Computed values

r²SCAN-D4/SMD//B3LYP-D4 with no outer waters and a literature proton hydration energy predicts that VO2(OH)2- + Cl- + H+ = VO2Cl(OH)- + H2O (aqueous) (remark: not checked against measurements, and ωB97M-V/SMD's mean absolute error on binding constants is 8.1 log units) has a common logarithm of the reaction equilibrium constant at 25 °C of 8.9. r²SCAN-D4/SMD//B3LYP-D4 with 12 explicit outer waters predicts that the aqueous equilibrium [Ge(OH)5]⁻ + C6H8O7 ⇌ [Ge(C6H5O7)(OH)2(H2O)]⁻ + 2 H2O (ligand, in any protonation state: citrate) (remark: not checked against measurements, and ωB97M-V/SMD's mean absolute error on binding constants is 1.8 log units) has a common logarithm of the reaction equilibrium constant at 25 °C of 11.3. r²SCAN-D4/SMD//B3LYP-D4 with no outer waters gives the aqueous equilibrium [NbO(O2)(OH)2(H2O)2]⁻ + H2O2 ⇌ [NbO(O2)2(H2O)2]⁻ + 2 H2O (ligand, in any protonation state: peroxide) (remark: not checked against measurements, and ωB97M-V/SMD's mean absolute error on binding constants is 8.1 log units) a common logarithm of the reaction equilibrium constant at 25 °C of 5.8. PBE0-D3(BJ)/SMD//B3LYP-D4 with no outer waters gives the aqueous equilibrium [NbO(OH)4(H2O)]⁻ + C2H4O2 ⇌ [NbO(C2H3O2)(OH)3(H2O)]⁻ + H2O (ligand, in any protonation state: acetate) (remark: not checked against measurements, and ωB97M-V/SMD's mean absolute error on binding constants is 8.1 log units) a common logarithm of the reaction equilibrium constant at 25 °C of 5.8. ωB97M-V/C-PCM//B3LYP-D4 with no outer waters gives the aqueous equilibrium [HfF(OH)3(H2O)2] + HF ⇌ [HfF2(OH)2(H2O)2] + H2O (remark: not checked against measurements, and ωB97M-V/SMD's mean absolute error on binding constants is 8.1 log units) a common logarithm of the reaction equilibrium constant at 25 °C of 11.2. ωB97M-V/SMD//B3LYP-D4 with no outer waters gives the complexation reaction [Si(OH)4] + C7H6O3 ⇌ [Si(C7H5O3)(OH)3] + H2O in aqueous medium (ligand, in any protonation state: salicylate) (remark: not checked against measurements, and ωB97M-V/SMD's mean absolute error on binding constants is 8.1 log units) a common logarithm of the reaction equilibrium constant at 25 °C of -3.2 and a standard Gibbs free energy of reaction at 25 °C of 18.0 kJ mol⁻¹. ωB97M-V/SMD//B3LYP-D4 with 12 explicit outer waters plus a DLPNO-CCSD(T) correction found without them gives the aqueous equilibrium [WO3(OH)]⁻ + H3PO4 + H2O ⇌ [WO2(HPO4)(OH)(H2O)2]⁻ (ligand, in any protonation state: phosphate) (remark: not checked against measurements, and ωB97M-V/SMD's mean absolute error on binding constants is 1.8 log units) a common logarithm of the reaction equilibrium constant at 25 °C of 5.5. LC-ωPBE-D3(BJ)/SMD//B3LYP-D4 with no outer waters gives [TeO(OH)5]⁻ + C3H4O4 = [Te(C3H2O4)(OH)5]⁻ + H2O (aqueous) (ligand, in any protonation state: malonate) (remark: not checked against measurements, and ωB97M-V/SMD's mean absolute error on binding constants is 8.1 log units) a common logarithm of the reaction equilibrium constant at 25 °C of 2.2. PBE0-D3(BJ)/SMD//B3LYP-D4 with no outer waters predicts that the complexation reaction [MoO2(C2O4)(H2O)2] + C2H2O4 → [MoO2(C2HO4)2(H2O)2] in water (ligand, in any protonation state: oxalate) (remark: not checked against measurements, and ωB97M-V/SMD's mean absolute error on binding constants is 8.1 log units) has a common logarithm of the reaction equilibrium constant at 25 °C of -4.5. ωB97M-V/C-PCM//B3LYP-D4 with no outer waters predicts that the aqueous equilibrium [Sn(HO2)(OH)3(H2O)2] + H2O2 ⇌ [Sn(HO2)2(OH)2(H2O)2] + H2O (ligand, in any protonation state: peroxide) (remark: not checked against measurements, and ωB97M-V/SMD's mean absolute error on binding constants is 8.1 log units) has a common logarithm of the reaction equilibrium constant at 25 °C of -1.6. ωB97M-V/SMD//B3LYP-D4 with no outer waters predicts that the complexation reaction [MoOF2(OH)(H2O)2] + HF ⇌ [MoOF3(H2O)2] + H2O in aqueous medium (remark: not checked against measurements, and ωB97M-V/SMD's mean absolute error on binding constants is 8.1 log units; a structure keeps a stray imaginary mode) has a common logarithm of the reaction equilibrium constant at 25 °C of 7.1 and a standard Gibbs free energy of reaction at 25 °C of -40.3 kJ mol⁻¹. r²SCAN-D4/SMD//B3LYP-D4 with no outer waters predicts that the aqueous equilibrium [AsO2(OH)2]⁻ + C2H2O4 ⇌ [As(C2O4)(OH)4]⁻ (ligand, in any protonation state: oxalate) (remark: not checked against measurements, and ωB97M-V/SMD's mean absolute error on binding constants is 8.1 log units) has a common logarithm of the reaction equilibrium constant at 25 °C of 6.8. r²SCAN-D4/SMD//B3LYP-D4 with 12 explicit outer waters predicts that the aqueous ligand exchange reaction [Ge(HO2)2(OH)4]²⁻ + H2O2 → [Ge(HO2)3(OH)3]²⁻ + H2O (ligand, in any protonation state: peroxide) (remark: not checked against measurements, and ωB97M-V/SMD's mean absolute error on binding constants is 1.8 log units) has a common logarithm of the reaction equilibrium constant at 25 °C of -2.0. ωB97M-V/SMD//B3LYP-D4 with 12 explicit outer waters plus a DLPNO-CCSD(T) correction found without them predicts that the aqueous equilibrium [Ti(OH)4(H2O)2] + HSO3⁻ + H⁺ ⇌ [Ti(SO3)(OH)2(H2O)2] + 2 H2O (ligand, in any protonation state: sulfite) (remark: not checked against measurements, and ωB97M-V/SMD's mean absolute error on binding constants is 1.8 log units) has a common logarithm of the reaction equilibrium constant at 25 °C of 11.8. PBE0-D3(BJ)/SMD//B3LYP-D4 with 12 explicit outer waters gives the aqueous equilibrium [TiO2Cl(OH)]²⁻ + Cl⁻ + H2O + H⁺ ⇌ [TiOCl2(OH)2(H2O)]²⁻ (remark: not checked against measurements, and ωB97M-V/SMD's mean absolute error on binding constants is 1.8 log units; a species often fell apart among outer waters) a common logarithm of the reaction equilibrium constant at 25 °C of 2.8. PBE0-D3(BJ)/SMD//B3LYP-D4 with no outer waters and a literature proton hydration energy gives the reaction of [Ti(OH)4(H2O)2] with H2PO2⁻ and H⁺ in water to give [Ti(H2PO2)(OH)3(H2O)2] and H2O (ligand, in any protonation state: hypophosphite) (remark: not checked against measurements, and ωB97M-V/SMD's mean absolute error on binding constants is 8.1 log units) a common logarithm of the reaction equilibrium constant at 25 °C of 12.9. r²SCAN-D4/SMD//B3LYP-D4 with no outer waters gives the aqueous equilibrium [AsO2(OH)2]⁻ + H4SiO4 ⇌ [AsO2(H3SiO4)(OH)]⁻ + H2O (ligand, in any protonation state: silicate) (remark: not checked against measurements, and ωB97M-V/SMD's mean absolute error on binding constants is 8.1 log units) a common logarithm of the reaction equilibrium constant at 25 °C of -0.3. LC-ωPBE-D3(BJ)/SMD//B3LYP-D4 with no outer waters and a literature proton hydration energy predicts that the uptake of Cl⁻ and H⁺ by [TiOCl2(OH)2]²⁻ in water to form [TiOCl3(OH)]²⁻ with loss of H2O (remark: not checked against measurements, and ωB97M-V/SMD's mean absolute error on binding constants is 8.1 log units) has a common logarithm of the reaction equilibrium constant at 25 °C of 12.0. ωB97M-V/C-PCM//B3LYP-D4 with no outer waters predicts that the aqueous equilibrium [MoO3(OH)]⁻ + C6H6O2 ⇌ [MoO2(C6H4O2)(OH)(H2O)]⁻ (ligand, in any protonation state: catecholate) (remark: not checked against measurements, and ωB97M-V/SMD's mean absolute error on binding constants is 8.1 log units) has a common logarithm of the reaction equilibrium constant at 25 °C of 2.1. ωB97M-V/SMD//B3LYP-D4 with no outer waters gives the aqueous equilibrium [MoO3(OH)]⁻ + H2O2 ⇌ [MoO2(O2)(OH)]⁻ + H2O (ligand, in any protonation state: peroxide) (remark: not checked against measurements, and ωB97M-V/SMD's mean absolute error on binding constants is 8.1 log units) a common logarithm of the reaction equilibrium constant at 25 °C of 3.9 and a standard Gibbs free energy of reaction at 25 °C of -22.4 kJ mol⁻¹. ωB97M-V/SMD//B3LYP-D4 with no outer waters gives the aqueous conversion of [TaO(OH)3(H2O)2] and C4H4O4 into [Ta(C4H2O4)(OH)3(H2O)] with elimination of 2 H2O (ligand, in any protonation state: maleate) (remark: not checked against measurements, and ωB97M-V/SMD's mean absolute error on binding constants is 8.1 log units) a common logarithm of the reaction equilibrium constant at 25 °C of 6.6 and a standard Gibbs free energy of reaction at 25 °C of -37.6 kJ mol⁻¹. r²SCAN-D4/SMD//B3LYP-D4 with no outer waters and a literature proton hydration energy predicts that the reaction of [Hf(OH)4(H2O)2] with NCS⁻ and H⁺ in water to give [Hf(NCS)(OH)3(H2O)2] and H2O (ligand, in any protonation state: thiocyanate) (remark: not checked against measurements, and ωB97M-V/SMD's mean absolute error on binding constants is 8.1 log units) has a common logarithm of the reaction equilibrium constant at 25 °C of 10.6. PBE0-D3(BJ)/SMD//B3LYP-D4 with 12 explicit outer waters gives the aqueous equilibrium [Ti(OH)4(H2O)2] + C6H13NO4 ⇌ [Ti(C6H11NO4)(OH)2] + 4 H2O (ligand, in any protonation state: bicinate) (remark: not checked against measurements, and ωB97M-V/SMD's mean absolute error on binding constants is 1.8 log units) a common logarithm of the reaction equilibrium constant at 25 °C of 14.6. r²SCAN-D4/SMD//B3LYP-D4 with 12 explicit outer waters predicts that the reaction of [TaO(OH)3(H2O)2] with H2PO2⁻ and H⁺ in water to give [Ta(H2PO2)(OH)4(H2O)] and H2O (ligand, in any protonation state: hypophosphite) (remark: not checked against measurements, and ωB97M-V/SMD's mean absolute error on binding constants is 1.8 log units) has a common logarithm of the reaction equilibrium constant at 25 °C of 5.4. DLPNO-CCSD(T)/CBS//B3LYP-D4 plus ωB97M-V/SMD solvation with no outer waters gives the aqueous equilibrium [Hf(OH)6]²⁻ + C2H2O4 ⇌ [Hf(C2O4)(OH)4]²⁻ + 2 H2O (ligand, in any protonation state: oxalate) (remark: not checked against measurements, and ωB97M-V/SMD's mean absolute error on binding constants is 8.1 log units) a common logarithm of the reaction equilibrium constant at 25 °C of 26.8. ωB97M-V/C-PCM//B3LYP-D4 with no outer waters predicts that the aqueous conversion of [Sn(OH)4(H2O)2] and C2H8O7P2 into [Sn(C2H6O7P2)(OH)2(H2O)2] with elimination of 2 H2O (ligand, in any protonation state: 1-hydroxyethane-1,1-diphosphonate) (remark: not checked against measurements, and ωB97M-V/SMD's mean absolute error on binding constants is 8.1 log units) has a common logarithm of the reaction equilibrium constant at 25 °C of 15.2. ωB97M-V/SMD//B3LYP-D4 with no outer waters gives the complexation reaction [Si(OH)4] + C2H6O2 ⇌ [Si(C2H5O2)(OH)3] + H2O in aqueous medium (ligand, in any protonation state: ethylene glycol) (remark: not checked against measurements, and ωB97M-V/SMD's mean absolute error on binding constants is 8.1 log units) a common logarithm of the reaction equilibrium constant at 25 °C of -1.7 and a standard Gibbs free energy of reaction at 25 °C of 9.9 kJ mol⁻¹. DLPNO-CCSD(T)/CBS//B3LYP-D4 plus ωB97M-V/SMD solvation with no outer waters predicts that the complexation reaction [NbO(OH)3(H2O)2] + H4SiO4 ⇌ [NbO(H3SiO4)(OH)2(H2O)2] + H2O in aqueous medium (ligand, in any protonation state: silicate) (remark: not checked against measurements, and ωB97M-V/SMD's mean absolute error on binding constants is 8.1 log units) has a common logarithm of the reaction equilibrium constant at 25 °C of 3.0. ωB97M-V/C-PCM//B3LYP-D4 with no outer waters and a literature proton hydration energy predicts that the aqueous equilibrium [WO4]²⁻ + Cl⁻ + H2O + H⁺ ⇌ [WO2Cl(OH)3]²⁻ (remark: not checked against measurements, and ωB97M-V/SMD's mean absolute error on binding constants is 8.1 log units) has a common logarithm of the reaction equilibrium constant at 25 °C of 5.7. ωB97M-V/SMD//B3LYP-D4 with 12 explicit outer waters gives the aqueous equilibrium [Sb(OH)3] + HSO4⁻ + H2O + H⁺ ⇌ [Sb(SO4)(OH)(H2O)3] (ligand, in any protonation state: sulfate) (remark: not checked against measurements, and ωB97M-V/SMD's mean absolute error on binding constants is 1.8 log units) a common logarithm of the reaction equilibrium constant at 25 °C of 1.0 and a standard Gibbs free energy of reaction at 25 °C of -5.5 kJ mol⁻¹. r²SCAN-D4/SMD//B3LYP-D4 with no outer waters gives the aqueous equilibrium [Sb(OH)4]⁻ + C2H2O4 ⇌ [Sb(C2O4)(OH)2]⁻ + 2 H2O (ligand, in any protonation state: oxalate) (remark: not checked against measurements, and ωB97M-V/SMD's mean absolute error on binding constants is 8.1 log units) a common logarithm of the reaction equilibrium constant at 25 °C of 18.8. PBE0-D3(BJ)/SMD//B3LYP-D4 with 12 explicit outer waters gives the aqueous equilibrium [Hf(OH)2(H2O)6]²⁺ + C2H2O4 ⇌ [Hf(C2O4)(H2O)6]²⁺ + 2 H2O (ligand, in any protonation state: oxalate) (remark: not checked against measurements, and ωB97M-V/SMD's mean absolute error on binding constants is 1.8 log units) a common logarithm of the reaction equilibrium constant at 25 °C of 13.8.